Simulation summary

At the r2SCAN with semicore states level, an In atom (bonded to 6 O at 2.14 to 2.27 Å) in amorphous phase of In-Ga-Zn-O with 3:2:1 cation stoichiometry (quenched sample no. 7, free of defects) (remark: such values missed their lab check, which had only other elements; a learned potential made the glass) shows a ¹¹⁵In NQCC (C_Q) of -69 MHz.